{"formula": "B2NP", "sg": "Cm", "case": "+1.2% uniaxial strain along [001]", "xc": "SevenNet-0+D3(BJ) (machine-learned potential)", "mean atomic volume [Å³/atom]": 9.2}
{"formula": "ordered Sn0.5Ge0.5As", "sg": "I-42d, no. 122", "xc": "AM05", "density of states within about 0.2 eV of the Fermi energy [states/eV per atom]": 0.265}